Relaxed structures from a DFT study of Cr on Ge's site at the 30° Shockley partial in Ge (Fd-3m)

They can include metastable forms and reference structures, such as a clean host or a free molecule. Learned potentials proposed many of the starting structures, and made any amorphous part.

The defect in the dipole's cell (CrGe575, net moment 2.2 μB), relaxed in r2SCAN:
576
Lattice="21.4749 -19.7064 0.976 20.3655 19.7064 -0.8394 0 0 16.0607" pbc="T T T"
Ge 12.514 9.423 -0.332
Ge 28.771 10.251 -0.282
Ge 17.224 6.144 -0.164
Ge 26.493 6.958 -0.193
Ge 26.472 9.409 -0.201
Ge 14.854 10.235 -0.212
Ge 14.882 12.706 -0.183
Ge 21.94 2.86 -0.061
Ge 17.278 3.685 -0.098
Ge 24.242 3.687 -0.089
Ge 24.186 6.14 -0.141
Ge 19.546 6.958 -0.137
Ge 19.526 9.417 -0.149
Ge 21.845 10.234 -0.147
Ge 21.854 12.693 -0.114
Ge 17.222 13.516 -0.122
Ge 24.169 13.514 -0.144
Ge 24.206 15.971 -0.075
Ge 17.287 15.978 -0.04
Ge 19.624 16.809 -0.021
Ge 15.197 0.404 0.069
Ge 22.041 0.404 0.054
Ge 12.932 -0.429 0.152
Ge 12.968 -2.901 0.284
Ge 26.784 -2.816 0.265
Ge 29.319 -6.925 0.466
Ge 10.747 -6.303 0.459
Ge 31.665 -6.087 0.536
Ge 10.739 -3.896 0.458
Ge 31.675 -3.587 0.507
Ge 8.41 -7.024 0.583
Ge 6.142 -2.894 0.701
Ge 34.054 -2.838 0.891
Ge 6.202 -0.408 0.876
Ge 3.946 0.432 0.977
Ge 41.293 -0.424 1.113
Ge 39.008 0.418 1.177
Ge 4.232 2.89 1.204
Ge 6.601 3.692 1.281
Ge 34.256 -0.391 1.356
Ge 6.649 6.16 1.37
Ge 34.554 3.758 1.497
Ge 34.58 6.199 1.54
Ge 8.998 6.945 1.581
Ge 11.349 10.272 1.647
Ge 32.248 2.977 1.713
Ge 13.711 6.137 1.748
Ge 29.956 7.005 1.67
Ge 29.943 9.445 1.694
Ge 9.598 -0.653 1.792
Ge 11.433 2.811 1.753
Ge 13.754 3.671 1.831
Ge 27.665 6.148 1.802
Ge 16.04 6.958 1.828
Ge 16.029 9.423 1.81
Ge 25.314 10.226 1.817
Ge 25.313 12.676 1.844
Ge 18.457 2.862 1.934
Ge 25.413 2.861 1.919
Ge 20.77 3.68 1.937
Ge 27.708 3.693 1.857
Ge 20.712 6.136 1.88
Ge 23.025 6.955 1.868
Ge 23.002 9.41 1.857
Ge 18.358 10.237 1.855
Ge 18.376 12.7 1.89
Ge 20.702 13.519 1.903
Ge 30.068 -0.483 2.025
Ge 23.253 -0.42 2.048
Ge 25.554 0.407 1.998
Ge 20.755 15.978 1.981
Ge 23.076 16.809 1.957
Ge 16.284 -0.42 2.131
Ge 11.747 0.384 2.132
Ge 18.584 0.407 2.086
Ge 18.765 -16.815 2.196
Ge 21.087 -15.982 2.173
Ge 21.142 -13.521 2.25
Ge 21.064 -3.687 2.203
Cr 28.156 -3.593 2.182
Ge 16.419 -2.877 2.222
Ge 23.377 -2.876 2.195
Ge 16.523 -12.691 2.307
Ge 23.469 -12.699 2.264
Ge 16.525 -10.239 2.333
Ge 23.49 -10.234 2.296
Ge 18.837 -9.419 2.293
Ge 25.819 -9.407 2.345
Ge 18.815 -6.964 2.278
Ge 25.846 -6.934 2.324
Ge 14.172 -6.166 2.346
Ge 21.128 -6.144 2.266
Ge 14.126 -3.711 2.29
Ge 32.211 0.612 2.35
Ge 9.581 -3.01 2.431
Ge 30.494 -10.275 2.516
Ge 11.896 -9.463 2.456
Ge 11.881 -7.024 2.479
Ge 28.169 -6.051 2.46
Ge 30.481 -2.925 2.536
Ge 32.844 -6.947 2.583
Ge 7.255 -6.218 2.61
Ge 7.276 -3.779 2.654
Ge 35.194 -6.167 2.791
Ge 7.577 0.378 2.801
Ge 35.251 -3.7 2.885
Ge 37.616 -2.897 2.951
Ge 2.83 -0.424 2.977
Ge 0.546 0.42 3.041
Ge 37.89 -0.438 3.177
Ge 35.631 0.4 3.279
Ge 7.799 2.826 3.271
Ge 35.697 2.884 3.451
Ge 10.175 6.083 3.626
Ge 33.428 7.006 3.567
Ge 10.171 3.586 3.685
Ge 31.096 3.872 3.687
Ge 31.092 6.28 3.689
Ge 12.511 6.939 3.728
Ge 12.515 9.423 3.684
Ge 28.788 10.234 3.732
Ge 26.505 6.963 3.818
Ge 26.478 9.415 3.813
Ge 14.853 10.24 3.806
Ge 14.877 12.712 3.838
Ge 14.948 2.854 3.882
Ge 28.868 2.872 3.858
Ge 17.271 3.678 3.92
Ge 24.252 3.682 3.923
Ge 17.216 6.139 3.853
Ge 24.198 6.138 3.872
Ge 19.54 6.956 3.879
Ge 19.524 9.416 3.865
Ge 21.844 10.235 3.867
Ge 21.86 12.695 3.898
Ge 17.215 13.519 3.902
Ge 24.178 13.515 3.868
Ge 24.226 15.974 3.935
Ge 28.896 0.398 3.987
Ge 21.949 2.86 3.954
Ge 17.273 15.981 3.99
Ge 19.608 16.81 4.003
Ge 26.634 -0.451 4.056
Ge 19.793 -0.414 4.082
Ge 15.072 0.401 4.119
Ge 22.093 0.404 4.053
Ge 22.219 -16.814 4.174
Ge 17.633 -15.979 4.227
Ge 24.559 -15.982 4.195
Ge 17.592 -3.696 4.229
Ge 24.583 -3.685 4.226
Ge 19.894 -2.87 4.198
Ge 26.922 -2.909 4.194
Ge 12.764 -0.455 4.23
Ge 17.672 -13.522 4.295
Ge 24.622 -13.52 4.276
Ge 19.987 -12.699 4.266
Ge 26.961 -12.707 4.342
Ge 19.998 -10.24 4.296
Ge 22.317 -9.421 4.299
Ge 15.346 -6.973 4.341
Ge 22.302 -6.962 4.281
Ge 17.652 -6.15 4.286
Ge 24.624 -6.144 4.301
Ge 12.969 -2.903 4.306
Ge 13.068 -10.268 4.432
Ge 26.992 -10.235 4.366
Ge 15.367 -9.424 4.35
Ge 29.349 -6.961 4.447
Ge 29.337 -9.438 4.504
Ge 10.7 -6.174 4.483
Ge 10.681 -3.711 4.49
Ge 31.79 -3.611 4.54
Ge 8.406 -7.024 4.599
Ge 31.689 -6.104 4.565
Ge 6.184 -2.923 4.706
Ge 6.399 -0.456 4.822
Ge 34.142 -2.862 4.924
Ge 4.097 0.411 4.941
Ge 32.301 0.616 4.921
Ge 41.226 -0.424 5.173
Ge 38.938 0.416 5.249
Ge 4.254 2.88 5.207
Ge 34.452 -0.422 5.265
Ge 6.615 3.683 5.276
Ge 6.657 6.154 5.374
Ge 34.582 3.77 5.479
Ge 34.591 6.208 5.55
Ge 32.289 2.972 5.594
Ge 9.005 6.935 5.597
Ge 29.954 7.009 5.735
Ge 29.943 9.448 5.735
Ge 11.351 10.263 5.668
Ge 11.4 2.794 5.783
Ge 13.7 6.124 5.768
Ge 27.661 6.149 5.823
Ge 16.032 6.95 5.844
Ge 16.027 9.416 5.823
Ge 25.312 10.222 5.832
Ge 30.257 -0.388 5.919
Ge 18.461 2.863 5.946
Ge 25.413 2.86 5.938
Ge 13.735 3.653 5.851
Ge 20.773 3.681 5.948
Ge 27.706 3.694 5.862
Ge 20.714 6.137 5.892
Ge 23.027 6.954 5.877
Ge 23.001 9.409 5.87
Ge 18.358 10.232 5.87
Ge 18.381 12.694 5.902
Ge 25.308 12.672 5.864
Ge 20.707 13.518 5.914
Ge 20.764 15.977 5.989
Ge 23.088 16.81 5.963
Ge 16.322 -0.421 6.095
Ge 23.226 -0.422 6.096
Ge 18.613 0.408 6.066
Ge 25.518 0.402 6.059
Ge 18.752 -16.816 6.221
Ge 21.077 -15.982 6.196
Ge 21.068 -3.69 6.217
Ge 16.424 -2.878 6.228
Ge 23.383 -2.875 6.211
Ge 21.135 -13.522 6.268
Ge 16.531 -12.685 6.317
Ge 23.461 -12.698 6.283
Ge 16.528 -10.235 6.348
Ge 23.486 -10.235 6.311
Ge 18.84 -9.418 6.309
Ge 18.815 -6.963 6.297
Ge 25.815 -6.951 6.329
Ge 21.129 -6.146 6.281
Ge 14.132 -3.714 6.31
Ge 28.1 -3.663 6.295
Ge 11.57 0.358 6.254
Ge 11.896 -9.467 6.443
Ge 25.817 -9.418 6.36
Ge 11.886 -7.029 6.441
Ge 14.178 -6.169 6.353
Ge 28.152 -6.133 6.416
Ge 30.445 -2.822 6.405
Ge 30.499 -10.288 6.537
Ge 32.849 -6.959 6.61
Ge 7.247 -6.224 6.631
Ge 9.546 -2.999 6.58
Ge 7.252 -3.787 6.702
Ge 35.193 -6.166 6.822
Ge 35.264 -3.698 6.942
Ge 2.899 -0.422 6.934
Ge 7.389 0.416 6.925
Ge 37.609 -2.887 6.994
Ge 0.612 0.42 7.01
Ge 37.744 -0.416 7.246
Ge 9.526 -0.646 7.255
Ge 7.762 2.849 7.305
Ge 35.44 0.45 7.365
Ge 35.655 2.916 7.478
Ge 10.167 6.083 7.65
Ge 33.432 7.008 7.581
Ge 10.153 3.59 7.71
Ge 31.157 3.69 7.685
Ge 31.14 6.155 7.695
Ge 12.506 6.935 7.747
Ge 12.517 9.418 7.703
Ge 28.772 10.25 7.747
Ge 26.495 6.958 7.835
Ge 26.472 9.408 7.828
Ge 14.856 10.231 7.821
Ge 29.074 0.435 7.944
Ge 14.961 2.854 7.893
Ge 28.868 2.883 7.868
Ge 17.276 3.686 7.931
Ge 24.245 3.682 7.937
Ge 17.223 6.145 7.866
Ge 24.188 6.137 7.887
Ge 19.545 6.959 7.892
Ge 19.525 9.418 7.881
Ge 21.845 10.237 7.881
Ge 14.886 12.701 7.853
Ge 21.854 12.695 7.915
Ge 17.224 13.515 7.912
Ge 24.169 13.514 7.886
Ge 26.763 -0.418 8.042
Ge 21.941 2.858 7.968
Ge 17.296 15.977 8.003
Ge 24.207 15.971 7.956
Ge 19.63 16.81 8.016
Ge 19.744 -0.417 8.109
Ge 15.195 0.405 8.098
Ge 22.045 0.402 8.081
Ge 22.235 -16.814 8.182
Ge 17.613 -15.982 8.249
Ge 24.572 -15.985 8.199
Ge 17.585 -3.693 8.244
Ge 24.573 -3.687 8.241
Ge 19.889 -2.872 8.211
Ge 12.93 -0.429 8.181
Ge 17.663 -13.523 8.314
Ge 24.627 -13.524 8.284
Ge 19.981 -12.701 8.284
Ge 19.998 -10.242 8.313
Ge 22.318 -9.422 8.315
Ge 22.304 -6.961 8.296
Ge 17.641 -6.15 8.303
Ge 24.629 -6.147 8.321
Ge 12.964 -2.901 8.312
Ge 26.901 -2.87 8.277
Ge 26.967 -12.717 8.352
Ge 13.051 -10.25 8.448
Ge 26.989 -10.245 8.38
Ge 15.362 -9.43 8.366
Ge 15.335 -6.978 8.359
Ge 29.328 -9.431 8.509
Ge 29.33 -6.946 8.463
Ge 10.747 -6.304 8.488
Ge 10.736 -3.896 8.486
Ge 31.668 -3.595 8.512
Ge 8.41 -7.025 8.612
Ge 31.667 -6.093 8.568
Ge 6.142 -2.894 8.731
Ge 34.043 -2.839 8.923
Ge 6.202 -0.408 8.907
Ge 3.946 0.432 9.007
Ge 41.295 -0.424 9.145
Ge 39.009 0.419 9.209
Ge 4.232 2.89 9.234
Ge 6.601 3.692 9.312
Ge 34.263 -0.389 9.385
Ge 6.647 6.159 9.401
Ge 34.56 3.766 9.529
Ge 34.584 6.205 9.572
Ge 8.997 6.944 9.614
Ge 32.256 2.993 9.747
Ge 29.958 7.006 9.699
Ge 29.943 9.446 9.723
Ge 11.347 10.27 9.678
Ge 9.597 -0.653 9.822
Ge 11.433 2.81 9.784
Ge 13.712 6.135 9.78
Ge 27.666 6.15 9.832
Ge 16.031 9.421 9.842
Ge 25.315 10.225 9.846
Ge 25.416 2.864 9.945
Ge 13.753 3.669 9.862
Ge 27.711 3.696 9.885
Ge 20.711 6.138 9.908
Ge 16.041 6.957 9.859
Ge 23.023 6.96 9.892
Ge 23.001 9.413 9.884
Ge 18.36 10.236 9.886
Ge 18.379 12.698 9.922
Ge 25.314 12.676 9.874
Ge 20.704 13.518 9.934
Ge 30.087 -0.4 10.048
Ge 25.552 0.407 10.029
Ge 18.454 2.863 9.962
Ge 20.767 3.682 9.963
Ge 20.761 15.977 10.015
Ge 23.08 16.809 9.989
Ge 23.25 -0.418 10.079
Ge 18.58 0.408 10.111
Ge 18.765 -16.815 10.228
Ge 21.087 -15.983 10.204
Ge 21.067 -3.689 10.229
Ge 16.412 -2.876 10.245
Ge 23.383 -2.873 10.226
Ge 16.28 -0.42 10.158
Ge 11.746 0.383 10.163
Ge 21.14 -13.524 10.28
Ge 16.526 -12.688 10.338
Ge 23.466 -12.704 10.295
Ge 23.484 -10.242 10.327
Ge 18.839 -9.419 10.323
Ge 18.815 -6.963 10.308
Ge 21.129 -6.146 10.295
Ge 14.121 -3.712 10.317
Ge 28.082 -3.679 10.343
Ge 16.527 -10.237 10.363
Ge 25.813 -9.427 10.376
Ge 25.801 -6.962 10.353
Ge 14.172 -6.166 10.375
Ge 28.131 -6.144 10.444
Ge 30.405 -2.826 10.445
Ge 32.237 0.637 10.392
Ge 30.492 -10.275 10.55
Ge 11.896 -9.463 10.486
Ge 11.881 -7.023 10.509
Ge 9.58 -3.01 10.461
Ge 32.841 -6.95 10.614
Ge 7.256 -6.218 10.64
Ge 7.276 -3.779 10.684
Ge 35.192 -6.167 10.821
Ge 7.577 0.378 10.832
Ge 35.236 -3.699 10.916
Ge 37.607 -2.897 10.986
Ge 2.832 -0.424 11.008
Ge 0.547 0.42 11.072
Ge 37.892 -0.438 11.209
Ge 35.633 0.397 11.311
Ge 7.8 2.827 11.302
Ge 35.696 2.883 11.484
Ge 33.428 7.009 11.599
Ge 10.171 3.587 11.717
Ge 31.096 3.88 11.721
Ge 10.175 6.084 11.658
Ge 31.091 6.287 11.721
Ge 12.515 9.423 11.715
Ge 12.511 6.938 11.758
Ge 26.506 6.964 11.849
Ge 26.479 9.415 11.844
Ge 14.852 10.24 11.836
Ge 28.789 10.234 11.762
Ge 14.948 2.853 11.913
Ge 28.866 2.885 11.893
Ge 24.244 3.697 11.941
Ge 17.217 6.138 11.883
Ge 24.194 6.148 11.895
Ge 19.54 6.955 11.909
Ge 19.526 9.415 11.895
Ge 21.846 10.234 11.897
Ge 14.875 12.712 11.868
Ge 21.862 12.694 11.929
Ge 17.215 13.518 11.931
Ge 24.18 13.514 11.899
Ge 28.901 0.414 12.028
Ge 21.944 2.865 11.979
Ge 17.271 3.678 11.95
Ge 17.272 15.98 12.018
Ge 24.229 15.974 11.966
Ge 19.609 16.81 12.033
Ge 19.785 -0.412 12.107
Ge 26.631 -0.413 12.094
Ge 15.071 0.4 12.148
Ge 22.082 0.411 12.079
Ge 22.22 -16.814 12.205
Ge 24.559 -15.983 12.226
Ge 19.877 -2.869 12.214
Ge 17.632 -15.98 12.259
Ge 17.672 -13.522 12.327
Ge 24.621 -13.521 12.307
Ge 19.987 -12.7 12.297
Ge 19.996 -10.241 12.328
Ge 22.316 -9.423 12.331
Ge 22.295 -6.964 12.315
Ge 17.651 -6.15 12.316
Ge 24.618 -6.151 12.346
Ge 17.579 -3.696 12.251
Ge 24.553 -3.692 12.264
Ge 12.968 -2.903 12.336
Ge 26.872 -2.861 12.306
Ge 12.763 -0.455 12.261
Ge 26.96 -12.708 12.373
Ge 26.986 -10.238 12.401
Ge 15.367 -9.424 12.381
Ge 15.345 -6.973 12.371
Ge 13.068 -10.266 12.463
Ge 29.325 -9.422 12.528
Ge 29.328 -6.936 12.49
Ge 10.7 -6.174 12.513
Ge 10.681 -3.711 12.52
Ge 31.672 -3.603 12.536
Ge 8.406 -7.024 12.63
Ge 31.672 -6.096 12.582
Ge 6.187 -2.924 12.737
Ge 34.069 -2.86 12.922
Ge 6.4 -0.457 12.853
Ge 4.098 0.411 12.972
Ge 32.301 0.629 12.961
Ge 41.227 -0.424 13.204
Ge 4.255 2.881 13.238
Ge 34.443 -0.426 13.293
Ge 38.939 0.416 13.281
Ge 6.616 3.684 13.308
Ge 6.657 6.156 13.406
Ge 34.581 3.773 13.511
Ge 32.286 2.983 13.63
Ge 34.591 6.21 13.581
Ge 9.002 6.945 13.624
Ge 11.347 10.272 13.693
Ge 11.402 2.794 13.813
Ge 13.7 6.124 13.798
Ge 29.952 7.012 13.768
Ge 29.942 9.45 13.767
Ge 13.736 3.652 13.881
Ge 27.701 3.696 13.9
Ge 20.714 6.138 13.922
Ge 27.66 6.151 13.856
Ge 16.033 6.949 13.874
Ge 23.027 6.955 13.907
Ge 16.027 9.416 13.854
Ge 23.001 9.409 13.9
Ge 18.358 10.231 13.899
Ge 25.313 10.222 13.863
Ge 18.381 12.693 13.932
Ge 25.308 12.672 13.895
Ge 20.707 13.516 13.944
Ge 30.254 -0.376 13.963
Ge 18.461 2.863 13.976
Ge 25.397 2.889 13.956
Ge 20.772 3.682 13.978
Ge 20.765 15.976 14.018
Ge 23.089 16.81 13.993
Ge 16.321 -0.421 14.125
Ge 23.208 -0.413 14.119
Ge 18.611 0.408 14.097
Ge 25.488 0.447 14.072
Ge 21.077 -15.982 14.227
Ge 21.031 -3.69 14.233
Ge 23.328 -2.868 14.223
Ge 18.753 -16.816 14.252
Ge 21.135 -13.522 14.299
Ge 16.53 -12.685 14.348
Ge 23.461 -12.697 14.314
Ge 23.485 -10.235 14.344
Ge 18.839 -9.418 14.34
Ge 18.812 -6.964 14.329
Ge 21.125 -6.145 14.315
Ge 14.131 -3.714 14.34
Ge 16.423 -2.878 14.257
Ge 11.572 0.358 14.285
Ge 16.527 -10.234 14.379
Ge 25.815 -9.416 14.395
Ge 25.809 -6.949 14.374
Ge 14.178 -6.169 14.384
Ge 28.055 -3.636 14.387
Ge 11.896 -9.466 14.474
Ge 11.886 -7.029 14.472
Ge 28.139 -6.113 14.469
Ge 30.413 -2.809 14.462
Ge 30.493 -10.272 14.564
Ge 32.838 -6.949 14.635
Ge 9.548 -2.999 14.611
Ge 7.248 -6.224 14.662
Ge 7.254 -3.787 14.734
Ge 35.184 -6.161 14.845
Ge 35.231 -3.691 14.944
Ge 37.591 -2.887 15.009
Ge 2.899 -0.422 14.965
Ge 0.613 0.42 15.041
Ge 7.391 0.416 14.956
Ge 9.527 -0.646 15.286
Ge 37.74 -0.417 15.274
Ge 7.763 2.849 15.335
Ge 35.435 0.444 15.395
Ge 35.652 2.911 15.507
Ge 33.429 7.006 15.612
Ge 10.153 3.593 15.738
Ge 31.148 3.69 15.72
Ge 10.166 6.088 15.676
Ge 31.135 6.154 15.727
Ge 12.506 6.94 15.774
Ge 14.963 2.853 15.925
Ge 28.861 2.869 15.906
Ge 26.715 -0.396 16.03
Ge 29.051 0.415 15.99
Ge 19.742 -0.416 16.14
Ge 22.236 -16.814 16.212
Ge 24.573 -15.984 16.23
Ge 24.509 -3.673 16.232
Ge 19.883 -2.872 16.244
Ge 17.611 -15.984 16.279
Ge 17.662 -13.524 16.344
Ge 24.628 -13.521 16.315
Ge 19.98 -12.702 16.315
Ge 19.997 -10.241 16.344
Ge 22.317 -9.419 16.348
Ge 22.308 -6.958 16.331
Ge 17.64 -6.15 16.334
Ge 17.581 -3.693 16.276
Ge 26.968 -12.713 16.384
Ge 26.991 -10.239 16.414
Ge 15.36 -9.43 16.397
Ge 15.334 -6.978 16.39
Ge 24.629 -6.131 16.364
Ge 13.05 -10.251 16.479
Ge 29.326 -9.417 16.541
